Q: What does transition-state theory on ωB97M-V//PBE0-D3(BJ) with Lindemann falloff give for the gas-phase reaction Al(CH3)2Cp → Al(CH3) + cyclo[CH(CH3)CHCHCHCH] (remark: this method missed its lab check on main-group rates)?
A: The log10 of the rate constant in s⁻¹ (300 °C, in 100 Pa of N2) is -16.4.

Q: What does r2SCAN+rVV10//rev-vdW-DF2 give for the reaction 9 Cu(dmap)2(g) + 22 Al(CH3)3(g) → Cu9Al4(s) + 18 Al(dmap)(CH3)2(g) + 30 CH3(g) (dmap: 1-dimethylamino-2-propoxide) (remark: this method missed its lab check, putting depositions too far uphill)?
A: The electronic reaction energy is 1.80 eV, the reaction free energy with each gas at 1 bar (200 °C) is -9.00 eV, the reaction free energy with each gas at 1 bar (300 °C) is -10.86 eV and the reaction free energy with each gas at 1 bar (400 °C) is -12.69 eV.

Q: What does binary-encounter-Bethe (BEB) theory on Hartree-Fock orbitals with an ωB97M-V threshold give for gaseous SnH3(NCO) (name: trihydrido(isocyanato)tin) (remark: not checked against measurements)?
A: The peak total electron-impact ionization cross section is 8.67 Å² and the electron energy at the peak of the ionization cross section is 77 eV.

Q: What does r2SCAN+rVV10//rev-vdW-DF2 give for the dissociation step *RuH(PF3)3 → *RuH(PF3)2 + *PF3 on the (0001) facet of Ru (remark: this method puts whole depositions too far uphill; a bond is so stretched that an adsorbate may be little more than its pieces; a ligand is bound by another atom than usual)?
A: The reaction energy (each species adsorbed separately) is -0.31 eV.

Task: estimate the DFT (r2SCAN) result for Ta in Im-3m (under a constant hydrostatic tension of 2 GPa, in shear on (112) along [-1-11], other stresses relaxed, stress and strain counted from the hydrostatic state) (remark: past the first instability in r2SCAN).
Answer: lowest phonon frequency (over a small supercell's wavevectors without the translations, negative if imaginary, at 17.5% shear strain) -0.74 THz

Q: What does r2SCAN+rVV10 give for the reaction Hf(OtBu)4 → C16H35HfO4* + H* (by C-H scission; Hf(OtBu)4 = tetrakis(tert-butoxo)hafnium) on bare platinum(111) (surface cell area 1.67 nm²) (remark: its electronic state is in doubt)?
A: The C-H distance at the transition state (a bond that the reaction breaks) is 1.53 Å, the lower bound on the transition state's imaginary frequency is 884 cm-1 and the zero-point correction to the transition-state energy (relative to the separated reactants) is -0.20 eV.

Task: estimate the HSE06 on r2SCAN geometries result for a Ga atom (neighbours O at 1.86, 1.88, 1.94, 1.97 and 2.25 Å; nearest metal Ga at 3.02 Å; 4.72 Å from the defect) at an O vacancy (charge +1; the missing O was bonded to 1 In and 2 Ga; nearest metals Ga at 1.7 Å, In at 1.9 Å, Ga at 2.3 Å, Ga at 3.2 Å and Ga at 3.4 Å) in amorphous In-Ga mixed oxide with a molar In-to-Ga ratio of 1:5 (remark: a learned potential made the glass; this form is never the stable one in HSE06).
Answer: net s spin on the atom (in its PAW sphere) 0.003 electrons, net p spin on the atom (in its PAW sphere) 0.003 electrons and net d spin on the atom (in its PAW sphere) 0.001 electrons

Q: What does B2GP-PLYP-D3(BJ)//ωB97X-D3(BJ) give for the gas-phase dissociative ionization e⁻ + GaMe2Ph → GaMe2⁺ + Ph + 2 e⁻ (remark: not checked against measurements)?
A: The thermochemical threshold energy at 0 K is 9.69 eV.

Q: What does r2SCAN+rVV10//rev-vdW-DF2 give for Ir(C2H4) adsorbed on CO-precovered Ir(111) with 3.9 CO per nm² (supercell area of 1.03 nm²) (remark: the same calculation in rev-vdW-DF2 missed its lab check on clean surfaces)?
A: The formation energy (against Ir(s), CH4(g) and H2(g)) is 2.42 eV and the change in adsorption energy from the clean surface (positive if weaker) is 0.22 eV.

Task: estimate the HSE06 ΔSCF on r2SCAN geometries result for an O atom (neighbours Ga at 1.84 Å (which has 5 O), In at 2.09 Å (5 O), In at 2.13 Å (6 O); 2.51 Å from the defect) at interstitial H (charge -1; as H on metal; nearest metals Ga at 1.8 Å, In at 2.0 Å, Ga at 2.9 Å, In at 2.9 Å and In at 3.0 Å) in amorphous InGaZnO4 (remark: not checked against measurements; a learned potential made the glass; usually not the lowest form at this charge; without the cell's charged background, about 0.2 eV higher per unit of positive charge).
Answer: core-level O 1s binding-energy shift (relative to its element's mean in the defect-free film) -0.55 eV

Q: What does r2SCAN molecular dynamics give for the recoil ejection of Si from the surface of Si(111), with one H on each top Si atom (kick along the outward normal to the Si atom, which has 4 Si-Si bonds to the surface and lies 2.26 Å below the highest atom, 1.15 nm² cell at 0 K) (remark: not checked against measurements)?
A: The outward kinetic energy left to the Si once it has escaped (estimated after a recoil of 13.28 eV) is 0.46 eV.

Q: What does PBE0-D3(BJ)//ωB97X-D3(BJ) give for the gas-phase dissociative electron attachment e⁻ + ZnMe(OAc) → Zn(OAc)⁻ (rearranged) + CH3 (remark: not checked against measurements)?
A: The thermochemical threshold energy at 0 K is 1.31 eV.

Task: estimate the rev-vdW-DF2//r2SCAN+rVV10 result for the reaction MoO2Cl2 → MoO2Cl* + Cl* on clean (001) surface of C54-TiSi2 (surface cell area 1.57 nm²) (remark: not checked against measurements; other bonds change too; the slab has a lower form).
Answer: reaction energy (from the separated reactants to the adsorbed products) -5.14 eV

Task: estimate the r2SCAN on HSE06 geometries result for an O_i-H_i pair in β-silicon nitride (charge 0, spin 1/2, about C1 symmetry, nucleus: Si with 4 N at 1.71 to 1.75 Å, 2.94 Å from the atom with the most spin) (remark: this charge is never the stable one).
Answer: net spin on the atom (in its Voronoi cell) 0.002 electrons

Q: What does transition-state theory on r2SCAN on r2SCAN+rVV10 geometries give for one H2 molecule in a-BN with sp² hybridization (remark: not checked against measurements; the glass is a bond-switching model; for the intact gas, which may also react with the glass; uncertain by an order of magnitude or more; a real film may be far more permeable; in some cells the gas reacts beyond the saddle)?
A: The log10 of the permeability in mol/(m s Pa) (dilute gas, 25 °C, median over 5 cells) is -40.3, the log10 of the permeability in mol/(m s Pa) (dilute gas, 200 °C, median over 5 cells) is -30.3 and the log10 of the permeability in mol/(m s Pa) (dilute gas, 400 °C, median over 5 cells) is -25.3.

Task: estimate the LAK on r2SCAN geometries result for an O atom (bonded to 1 In, 1 Ga and 2 Zn at 1.89 to 2.15 Å) in amorphous mixed oxide of indium, gallium and zinc in the atomic proportions 1:3:2 (quenched structure 1, no defects) (remark: such values missed their lab check; a learned potential made the glass).
Answer: quadrupole coupling C_Q of ¹⁷O 2.17 MHz

Task: estimate the DFT (r2SCAN) result for the fcc Rh(111) / 4 atomic planes of bcc Ta(110) / fcc Rh(111) junction (listed from the bottom up, matched at 11:9:11 surface cells, strained by up to 0.4%, each crystal's close-packed rows turned from the last one's by 5° then 5°, the two leads aligned) (remark: this method missed its lab check; an idealized interface; it has moments that may be an artifact).
Answer: work of adhesion (between the Ta and the upper Rh) 5.61 J/m²

Task: estimate the optB88-vdW//rev-vdW-DF2 result for CH3N(CH3)CHC(CH2)O(ads) on Cu(111) (remark: the same calculation in rev-vdW-DF2 missed its lab check).
Answer: formation energy (against CH4(g), H2O(g), NH3(g) and H2(g)) 5.41 eV

Task: estimate the HSE06 ΔSCF result for an O atom (bonded to 2 Al at 1.84 to 1.92 Å and 1 Zr at 2.10 Å; 2.2 Å from the defect's centre; 0.4 Å into the amorphous Al2O3 from the interface) at an O vacancy (charge +2; 0.6 Å into the amorphous ZrO2 from the interface) in a stack of a-ZrO2/a-Al2O3 stack (remark: atoms' shifts narrowly missed their lab check; one small model of the interface; includes a wider rearrangement of the stack).
Answer: core-level O 1s binding-energy shift (relative to the same atom without the defect) 1.26 eV

Task: estimate the rev-vdW-DF2//r2SCAN+rVV10 result for the ligand transfer F* + GeCl4 → Cl* + GeFCl3, which hands Cl to a top Hf atom (originally bonded to 6 F) on HfF4(100) slab (1.52 nm² supercell) (remark: not checked against measurements).
Answer: adsorption energy before reaction (negative if bound) -0.41 eV, reaction energy (from the separated reactants to the separated products) 0.37 eV, reaction energy (from the separated reactants to the adsorbed products, before desorption) -0.05 eV and desorption energy of the gaseous product 0.42 eV

Task: estimate the transition-state theory on r2SCAN+rVV10 result for the reaction Mo(cht)(CO)3 → C10H7MoO3* + H* (by C-H scission; Mo(cht)(CO)3 = tricarbonyl(cycloheptatriene)molybdenum) at a full inhibitor layer of acetylacetone (enol) (bound by Hacac → C5H7O2* + ½ H2; 2.7 per nm²), less one molecule per cell, on bare tungsten(110) (lateral cell area 1.48 nm², under 10 Pa of gas) (remark: not checked against measurements; with estimated vibrations).
Answer: Arrhenius activation energy of the reaction from the adsorbed state (250 °C) 0.50 eV, log10 of the prefactor of the reaction from the adsorbed state in s⁻¹ (250 °C) 13.1, log10 of the rate constant of the reaction from the adsorbed state in s⁻¹ (250 °C) 8.3, log10 of the reverse rate constant in s⁻¹ (250 °C) 6.4 and log10 of the reaction probability per collision (250 °C) 0.0

Q: What does HSE06 on r2SCAN geometries give for an O atom (bonded to 1 Ga and 3 Zn at 1.94 to 2.10 Å) in amorphous Ga-Zn mixed oxide with a molar Ga-to-Zn ratio of 1:1 (quenched structure 1, no defects) (remark: such values missed their lab check; a learned potential made the glass)?
A: The quadrupole coupling C_Q of ¹⁷O is -5.04 MHz.

Task: estimate the transition-state theory on rev-vdW-DF2//r2SCAN+rVV10 result for HfCl4 adsorbed on a full inhibitor layer of ethanol (bound by EtOH + OH* → C2H5O* + H2O; 5.4 per nm²), less one molecule per cell, on amorphous Al2O3 film surface with an areal OH density of 7.2/nm² (lateral cell area 1.11 nm², under 10 Pa of gas) (remark: not checked against measurements; one patch of a glass that a learned potential made; the slab has a lower form; with estimated vibrations).
Answer: log10 of the equilibrium fractional coverage by the intact molecule, ignoring reactions (250 °C) -1.5

Task: estimate the rev-vdW-DF2 result for atomic Cl adsorbed on bare Al(111) (coverage 0.91 per nm²).
Answer: shortest bond from adsorbate Cl to surface Al 2.19 Å

Task: estimate the B3LYP-D4/C-PCM result for the first transition state in the aqueous cleavage of the Y-O bond of Y(OH)2(H2O)-OSi(OH)3 (a cluster model of a silicate of Y) by F⁻ (3 further explicit waters, etchant at 1 mol/L, a path on which the metal first binds the new group; at this point: Y-F forms).
Answer: Y-O distance (bond to the leaving group) 2.214 Å, magnitude of the imaginary frequency 76 cm-1, Y-F distance (forming bond) 3.020 Å and angle between the forming bond and the bond to the leaving group 75 degrees

Task: estimate the HSE06 on r2SCAN geometries result for an O atom (bonded to 4 Zn; 3.61 Å from the defect) at interstitial H (charge -1; as a hydroxyl; nearest metals Zn at 2.5 Å, Zn at 2.7 Å, Zn at 2.8 Å, Ga at 2.9 Å and Ga at 3.0 Å) in amorphous Ga-Zn mixed oxide with a molar Ga-to-Zn ratio of 1:2 (remark: such values missed their lab check; a learned potential made the glass; it may ionize in a larger cell; metals trap two of the electrons, and in HSE06 such forms are almost never as stable as charge +1).
Answer: quadrupole coupling C_Q of ¹⁷O 1.69 MHz

Task: estimate the HSE06 on r2SCAN geometries result for an O atom (bonded to 3 In and 1 Zn at 2.08 to 2.22 Å) in amorphous mixed oxide of indium, gallium and zinc in the atomic proportions 4:1:1 (quenched structure 3, no defects) (remark: such values missed their lab check; a learned potential made the glass).
Answer: quadrupole coupling C_Q of ¹⁷O -2.73 MHz

Task: estimate the DD-PBE0 on HSE06 geometries result for a H_i-P_C pair in 4H-silicon carbide (4H polytype, charge +1, spin 1/2, on the hexagonal site of C, about Cs symmetry, nucleus: Si with 3 C at 1.85 to 1.86 Å and 1 P at 2.18 Å, 3.88 Å from the atom with the most spin) (remark: this charge is never the stable one).
Answer: net spin on the atom (in its Voronoi cell) 0.098 electrons

Q: What does LAK + Boltzmann transport with a constant relaxation time give for CaLiSi2 in Pnma, #62 (r2SCAN-relaxed structure, b < a < c) (remark: the same calculation in r2SCAN missed its lab check on Hall coefficients for a constant mean free path; so anisotropic that a polycrystal's value can lie far from the mean)?
A: The ordinary weak-field Hall coefficient at 295 K (negative if electron-like) (field along a) is 5.24 ×10⁻¹⁰ m³/C, the ordinary weak-field Hall coefficient at 295 K (negative if electron-like) (field along b) is 20.9 ×10⁻¹⁰ m³/C, the ordinary weak-field Hall coefficient at 295 K (negative if electron-like) (field along c) is 4.68 ×10⁻¹⁰ m³/C and the ordinary weak-field Hall coefficient at 295 K (negative if electron-like) (averaged over directions) is 10.3 ×10⁻¹⁰ m³/C.

Q: What does PBE0-D3(BJ)/SMD//B3LYP-D4 give for the reaction of the Cl⁻ anion with Ga(OH)2(H2O)–OGa(OH)2(H2O) (model compound for Ga2O3) that cleaves the Ga–O linkage in water (1 M etchant, 3 more waters treated explicitly, bond from the metal to the incoming group forms first) (remark: this method missed its lab check; the change with temperature is unreliable; the metal has fewer neighbors than in many solids, so may react far more easily than its film; the metal may hold too few waters; ωB97M-V's barriers on metals are below measured ones; forms with a further bridge, which can be much lower, were left out)?
A: The log10 of the Eyring rate per bond in s⁻¹ (80 °C, 1 mol/L of etchant) is 8.6.

Q: What does r2SCAN+rVV10 give for a vacuum-separated HfO2 (111) slab containing 8 cation planes and constructed from the cubic structure (space group Fm-3m) (symmetry-restricted, without adsorbates) (remark: not checked against measurements; keeps its phase only while its symmetry is held)?
A: The effective coordination number in cation layer 1 (counted from the surface, mean of both faces) is 7.0, the effective coordination number in cation layer 2 (counted from the surface, mean of both faces) is 8.0, the effective coordination number in cation layer 3 (counted from the surface, mean of both faces) is 8.0 and the effective coordination number in cation layer 4 (counted from the surface, mean of both faces) is 8.0.

Task: estimate the RPBE//PBE0-D3(BJ) result for the gas-phase reaction Mo2Br8 → 2 MoBr4 (remark: not checked against measurements; a ground state's spin is unsure).
Answer: dissociation enthalpy at 298 K -27.7 kJ/mol